Simulation summary

formula & space group & observed & method & result \\
\hline
orthorhombic VZr11O24 & Pmm2, no. 25 & - & r2SCAN+U & electron mass (along a) 2.5 m_e; electron mass (along c) 9.2 m_e \\
trigonal SiC (carborundum) & P3m1, no. 156 & SiC (4H, P63mc): electron mass 0.42 m_e (in the basal plane, axially averaged analysis, ODCR), electron mass 0.29 m_e (along c, axially averaged analysis, ODCR) & r²SCAN & electron mass (in the ab plane) 0.31 m_e; electron mass (along c) 0.57 m_e \\
monoclinic Mg3BaGeN4 & Cm, no. 8 & - & r²SCAN & electron mass (along b) 0.23 m_e; electron mass (at 9° from the normal to the bc plane) 0.60 m_e; electron mass (at 9° from c) 1.3 m_e \\
orthorhombic Cu6BaGe2S8 & Pbcm, no. 57 & - & r²SCAN & electron mass (along c) 0.23 m_e; electron mass (along a) 0.25 m_e; electron mass (along b) 0.27 m_e \\
triclinic C11H12OS2 & P-1, no. 2 & - & r2SCAN+rVV10 & electron mass (at 19° from a) 5.5 m_e; electron mass (at 17° from c) 17 m_e \\
monoclinic TbHP4O12 & P21/c, no. 14 & - & r²SCAN & electron mass (at 6° from c) 0.58 m_e; electron mass (across that direction) 0.55 m_e \\
monoclinic Rh2Ba6PBr3 & C2/m, no. 12 & - & r2SCAN+rVV10 & electron mass (at 10° from [101]) 0.76 m_e; electron mass (along b) 2.2 m_e; electron mass (at 13° from [10−1]) 2.5 m_e \\
tetragonal TlLiO2 & I41/amd, no. 141 & - & r²SCAN & electron mass (in the ab plane) 0.36 m_e; electron mass (along c) 0.30 m_e \\